First-principles data

Cr1 Zn1 [P4/nmm, no. 129], AFM ↑↓↑↓; r²SCAN; highest spin moment of any atom: 0.000 Bohr magnetons; energy relative to the ferromagnetically initialized state: 0.000 meV per Cr atom
Co4 Cu4 Ru1 [I4/mmm, no. 139]; SevenNet-l3i5 (machine-learned potential); ΔH_f: 0.13 eV/atom
ordered Ga0.6Al0.4P0.8As0.2 [R3m, no. 160], (0001) in-plane biaxial strain of +0.5%; HSE06; cell length a: 3.913 angstrom; lattice constant c: 47.60 angstrom; mass density: 3.646 g/cm^3; ⟨d_NN⟩: 2.376 angstrom; shortest Ga nearest-neighbour distance: 2.369 angstrom; distance from Ga to its farthest first-shell neighbor: 2.454 angstrom
Mn2 Pd5 Sb1 [I4/mmm, no. 139]; GGA-PBEsol; volume per atom: 14.9 Å³ per atom